First-principles data

C12H12Cu3N8 in P-1, No. 2
functional: r2SCAN+rVV10
magnetic moment: 0.03 μB per atom

Ti2RhSn in P4/mmm, No. 123
functional: r2SCAN meta-GGA
magnetic moment: 0.00 μB per atom

Zr5Au4In in P4/mmm
functional: r2SCAN meta-GGA
magnetic moment: 0.00 μB per atom

Y2Ru3Ge in R-3m, No. 166
functional: r2SCAN meta-GGA
magnetic moment: 0.34 μB per atom

TiV in P21/m, No. 11
functional: r2SCAN meta-GGA
magnetic moment: 0.00 μB per atom

Sc4Zn3Ga in R-3m, No. 166
functional: r2SCAN meta-GGA
magnetic moment: 0.00 μB per atom

BaCoZnP in P4/nmm, No. 129
functional: r2SCAN+rVV10
magnetic moment: 0.12 μB per atom

FeIrB in Fdd2, No. 43
functional: r2SCAN meta-GGA
magnetic moment: 0.97 μB per atom

Mn3Pt in P63/mmc, No. 194
functional: r2SCAN meta-GGA
magnetic moment: 0.92 μB per atom

SrEuAmNbO6 in P-1, No. 2
functional: r2SCAN meta-GGA
magnetic moment: 1.30 μB per atom

K2LiNpBr6 in P21/c, No. 14
functional: r2SCAN+U
magnetic moment: 0.40 μB per atom

MnCrSbF6 in C2/c, No. 15
functional: r2SCAN+U
magnetic moment: 0.00 μB per atom